crystal & space group & theory & result \\
\hline
ErAu$_3$Al$_7$ & R$\bar{3}$c, No. 167 & r2SCAN & mean Bader basin volume (Er) 16.3 Å³; mean Bader basin volume (Au) 36.1 Å³; mean Bader basin volume (Al) 10.0 Å³ \\
Zr$_2$ZnGa & P2$_1$/m, No. 11 & r2SCAN & mean Bader basin volume (Zr) 17.2 Å³; mean Bader basin volume (Zn) 19.5 Å³; mean Bader basin volume (Ga) 22.1 Å³ \\